Computed values

Li2BaTe2 [Pnma] was studied in r²SCAN, where its bulk modulus equals 29 GPa.
Within r²SCAN+rVV10, KBaI3 [R3c] is found to have a bulk modulus of 13 GPa.
Within r²SCAN+rVV10, Sr$_2$NiZn intermetallic [R3m, #160] is found to have a bulk modulus of 26 GPa.
Within r²SCAN, rock-salt NdTe (spin polarisation off) is found to have a bulk modulus of 63 GPa.
Within r²SCAN+D4, hexagonal GeSb$_4$Te$_7$ is found to have a bulk modulus of 31 GPa.
Within r²SCAN+rVV10, La$_4$AsTe$_3$ [Cmmm, #65] is found to have a bulk modulus of 62 GPa.
Within r²SCAN+rVV10, Mg$_2$P$_2$Se$_6$ [R$\bar{3}$, #148] is found to have a bulk modulus of 28 GPa.
Ti$_4$CuBi$_2$ intermetallic [I4/mcm, #140] was studied in r²SCAN, where its bulk modulus equals 86 GPa.
Y$_2$IrCu intermetallic [P2$_1$/m, #11] was studied in r²SCAN, where its bulk modulus equals 90 GPa.
Hf$_6$NiBi$_2$ intermetallic [P$\bar{6}$2m, #189] was studied in r²SCAN, where its bulk modulus equals 121 GPa.
Within r²SCAN, the praseodymium manganese rhodium silicide PrMnRhSi$_2$ [I$\bar{4}$m2, #119] is found to have a bulk modulus of 125 GPa.
Within r²SCAN, the nickel boride Ni$_5$B$_2$ [C2/c, #15] is found to have a bulk modulus of 249 GPa.
Within r²SCAN, the magnesium gallium nitride Mg$_3$GaN [Pm$\bar{3}$m, #221] is found to have a bulk modulus of 81 GPa.
Within r²SCAN, LuGa(BO3)2 [R-3] is found to have a bulk modulus of 185 GPa.
LiZrGa intermetallic [P4/nmm, #129] was studied in r²SCAN, where its bulk modulus equals 70 GPa.
Within r²SCAN, Sr2TeF2 [I4/mmm] is found to have a bulk modulus of 51 GPa.